DFT results

* monoclinic hafnium(IV) oxide, V_O–Sc_Hf center, most favourable atomic arrangement for each defect charge: DFT-r2SCAN (remark: the supercell may bias an open shell's anisotropy; not checked against measurements) minimum principal component of the elastic dipole tensor for q = 0 (positive = expansive) -3.9 eV, P_2 (q = 0), elastic dipole tensor eigenvalue with P_1 ≤ P_2 ≤ P_3 (positive for expansion) -1.6 eV, highest principal component of the elastic dipole tensor, P_max (charge state 0, positive for expansion of the host) -0.2 eV
* elemental silicon (Si), Ga_Si–Bi_Si center, most favourable atomic arrangement for each defect charge: DFT-HSE06 minimum principal component of the elastic dipole tensor for q = 0 (positive = expansive) 10.8 eV, P_2 (q = 0), elastic dipole tensor eigenvalue with P_1 ≤ P_2 ≤ P_3 (positive for expansion) 11.1 eV, highest principal component of the elastic dipole tensor, P_max (charge state 0, positive for expansion of the host) 11.1 eV
* wurtzite GaN (P63mc), Li on Ga's site next to Sn on Ga's site, in its lowest form at each charge: DFT-r2SCAN (remark: the spin is unsure; not checked against measurements) lowest eigenvalue of the elastic dipole tensor in charge state +1, with the Fermi level at the VBM (positive for lattice expansion) 7.4 eV, intermediate principal value of the elastic dipole tensor (positive = expansive) for charge state +1, Fermi level at the VBM 9.4 eV, maximum principal elastic dipole, charge +1, E_F − E_VBM = 0 (positive for expansion) 11.1 eV
* θ-aluminum(III) oxide (#12), point defect Cr_i, at the energy minimum of the migration path: DFT-HSE06 (remark: a rival form or path lies close; the supercell may bias an open shell's anisotropy; not checked against measurements) minimum principal component of the elastic dipole tensor for q = 0 (positive = expansive) 10.0 eV, P_2 (q = 0), elastic dipole tensor eigenvalue with P_1 ≤ P_2 ≤ P_3 (positive for expansion) 24.8 eV, highest principal component of the elastic dipole tensor, P_max (charge state 0, positive for expansion of the host) 28.5 eV